Calculated properties

| formula | symmetry | theory | formation energy [eV/atom] |
|---|---|---|---|
| In8Ga2Sn | C2/m | DFT (r2SCAN) | 0.07 |
| Ga4ZnNi2 | R-3m | DFT (r2SCAN) | -0.23 |
| C6H6N2O2 | P2_1/c | r2SCAN+rVV10 | -0.13 |
| Pd7Ca3P2 | Cmmm | DFT (r2SCAN) | -0.83 |
| CrI2Br | C2/m | r2SCAN+U+rVV10 | -0.70 |
| KCr2ThO8 | C2 | r2SCAN+U | -2.39 |
| AcRh2O6 | P-31m | DFT (r2SCAN) | -1.66 |
| CrPbTlCl6 | P312 | r2SCAN+U+rVV10 | -1.30 |